MACE-MPA-0 (machine-learned potential) run on TaWCo6 in P4/mmm, No. 123 finished: volume per atom = 11.9 Å³/atom